Ta in an interstitial position in GaAl7N8 [Cm, monoclinic] (chemically ordered alloy, elemental reservoirs (Δμ_i = 0 for all species)) was studied in HSE06 (remark: a lower state may be missing; a hybrid suits this metal reservoir poorly; not checked against measurements), where its defect formation energy with E_F halfway between the VBM and CBM equals 9.14 eV, its stable charge state q at midgap E_F equals 3 e, its E_f(q = +3, E_F = E_VBM) equals 1.29 eV, its E_f(q = +2, E_F = E_VBM) equals 4.25 eV and its E_f(q = +1, E_F = E_VBM) equals 7.22 eV.

F in an interstitial position in zinc telluride [F-43m, cubic] (each chemical potential set to the energy per atom of the pure element) was studied in HSE06 (remark: a lower state may be missing; not checked against measurements), where its defect formation energy with E_F halfway between the VBM and CBM equals -2.21 eV, its stable charge state q at midgap E_F equals -1 e, its E_f(q = +1, E_F = E_VBM) equals -1.66 eV and its E_f(q = -1, E_F = E_VBM) equals -1.05 eV.

Within HSE06, Cu in an interstitial position in tungsten(VI) oxide [P21/c, monoclinic] (each chemical potential set to the energy per atom of the pure element) (remark: a lower state may be missing; not checked against measurements) is found to have a defect formation energy with E_F halfway between the VBM and CBM of -0.82 eV, a stable charge state q at midgap E_F of 2 e, an E_f(q = +3, E_F = E_VBM) of -5.36 eV, an E_f(q = +2, E_F = E_VBM) of -3.94 eV and an E_f(q = +1, E_F = E_VBM) of -1.82 eV.

W incorporated on the Ti sublattice in PZT 50/50 [R3m, rhombohedral] (each chemical potential set to the energy per atom of the pure element) was studied in r²SCAN with HSE06 band edges (remark: not checked against measurements), where its defect formation energy with E_F halfway between the VBM and CBM equals 2.12 eV and its stable charge state q at midgap E_F equals 2 e.

F incorporated on the Se sublattice in orthorhombic germanium selenide (each chemical potential set to the energy per atom of the pure element) was studied in r²SCAN+rVV10 with HSE06 band edges (remark: not checked against measurements), where its defect formation energy with E_F halfway between the VBM and CBM equals -1.45 eV and its stable charge state q at midgap E_F equals 1 e.

Within r²SCAN with HSE06 band edges, interstitial Cr in Cu2O [Pn-3m] (with the pure elements as reservoirs) (remark: a lower state may be missing; the guest may have taken a host atom's site; not checked against measurements) is found to have a defect formation energy with E_F halfway between the VBM and CBM of 1.55 eV and a stable charge state q at midgap E_F of 1 e.

Within rev-vdW-DF2 with HSE06 band edges, Mn in an interstitial position in rutile (titanium dioxide) (each chemical potential set to the energy per atom of the pure element) (remark: a lower state may be missing; not checked against measurements) is found to have a defect formation energy with E_F halfway between the VBM and CBM of -2.83 eV and a stable charge state q at midgap E_F of 4 e.

Within HSE06, Ru incorporated on the Y sublattice in yttrium aluminum garnet (YAG) (each chemical potential set to the energy per atom of the pure element) (remark: a hybrid suits this metal reservoir poorly; not checked against measurements) is found to have a defect formation energy with E_F halfway between the VBM and CBM of 9.12 eV, a stable charge state q at midgap E_F of 0.00 e, an E_f(q = +2, E_F = E_VBM) of 5.84 eV, an E_f(q = +1, E_F = E_VBM) of 6.82 eV, an E_f(q = 0, E_F = E_VBM) of 9.12 eV and an E_f(q = -1, E_F = E_VBM) of 12.70 eV.

Within r²SCAN with HSE06 band edges, Sb incorporated on the Zn sublattice in indium gallium zinc oxide [R3m, rhombohedral] (each chemical potential set to the energy per atom of the pure element) (remark: an unsure finite-size correction; not checked against measurements) is found to have a defect formation energy with E_F halfway between the VBM and CBM of -0.18 eV and a stable charge state q at midgap E_F of 3 e.

Sb on C's site in 3C-SiC [F-43m] (with the pure elements as reservoirs) was studied in r²SCAN with HSE06 band edges (remark: not converged with the cell's size; not checked against measurements), where its defect formation energy with E_F halfway between the VBM and CBM equals 6.51 eV and its stable charge state q at midgap E_F equals 1 e.

Within r²SCAN with HSE06 band edges, Sc incorporated on the Al sublattice in wurtzite aluminum nitride [P63mc, hexagonal] (each chemical potential set to the energy per atom of the pure element) (remark: not checked against measurements) is found to have a defect formation energy with E_F halfway between the VBM and CBM of 0.14 eV and a stable charge state q at midgap E_F of 0.00 e.

F on P's site in In4AsP3 [P-43m] (an ordered alloy, with the pure elements as reservoirs) was studied in r²SCAN+rVV10 with HSE06 band edges (remark: not checked against measurements), where its defect formation energy with E_F halfway between the VBM and CBM equals -1.81 eV and its stable charge state q at midgap E_F equals 0.00 e.

Al on Hf's site in HfZrO4 [P-1] (an ordered alloy, with the pure elements as reservoirs) was studied in rev-vdW-DF2 with HSE06 band edges (remark: not checked against measurements), where its defect formation energy with E_F halfway between the VBM and CBM equals 3.31 eV and its stable charge state q at midgap E_F equals -1 e.

Y on Ge's site in cristobalite-like GeSe2 [I-42d] (with the pure elements as reservoirs) was studied in rev-vdW-DF2 with HSE06 band edges (remark: not converged with the cell's size; not checked against measurements), where its defect formation energy with E_F halfway between the VBM and CBM equals -2.43 eV and its stable charge state q at midgap E_F equals -1 e.

Cr in an interstitial position in 2H-molybdenum disulphide [P63/mmc, hexagonal] (each chemical potential set to the energy per atom of the pure element) was studied in r²SCAN+rVV10 with HSE06 band edges (remark: a lower state may be missing; not checked against measurements), where its defect formation energy with E_F halfway between the VBM and CBM equals 1.04 eV and its stable charge state q at midgap E_F equals 1 e.

Within rev-vdW-DF2 with HSE06 band edges, Er incorporated on the B sublattice in h-boron nitride [P63/mmc, hexagonal] (each chemical potential set to the energy per atom of the pure element) (remark: not converged with the cell's size; the guest's 4f shell is frozen; not checked against measurements) is found to have a defect formation energy with E_F halfway between the VBM and CBM of 3.45 eV and a stable charge state q at midgap E_F of 0.00 e.